First-principles data

At the mBEEF level, RhBaSi3 (#107) shows an electronic DOS in a window of about ±0.2 eV centered on the Fermi energy of 0.383 states/eV per atom.

According to HSE06+D3(BJ), BiSbAlS4Br (#8) (-2.4% (001) biaxial strain) (remark: without LO-TO splitting) has a maximum zone-center phonon frequency (no LO-TO splitting) of 371 cm-1.

At the r²SCAN level, SnPdF6 (#148) (-0.75% (0001) biaxial strain) shows an electronic DOS in a window of about ±0.2 eV centered on the Fermi energy of 0.914 states/eV per atom, an E_strain of 0.116 meV atom⁻¹ and a half-trace of the in-plane stress tensor (compression negative) of -0.105 GPa.

According to PET-OMat-S (machine-learned potential), NiGa2Se4 (I-42m) has a θD^el of 197.3 K.